Simulation summary

monoclinic HfO2, F–Ti complex (F_O–Ti_Hf)
functional: HSE06 hybrid DFT
association energy (positive if bound) for F_O^{+} + Ti_Hf^{0} -> (F_O–Ti_Hf)^{+}: 0.12 eV
association energy (positive if bound) for F_O^{+} + Ti_Hf^{-} -> (F_O–Ti_Hf)^{0}: 0.56 eV
association energy (positive if bound) for F_O^{+} + Ti_Hf^{2-} -> (F_O–Ti_Hf)^{-}: 0.95 eV

monoclinic ZrO2 in P2_1/c, No. 14, Ge–Mg complex (Ge_Zr–Mg_Zr)
functional: PBE0
remark: the host may rearrange around Ge_Zr–Mg_Zr(0)
association energy (positive if bound) for Ge_Zr^{0} + Mg_Zr^{0} -> (Ge_Zr–Mg_Zr)^{0}: 0.72 eV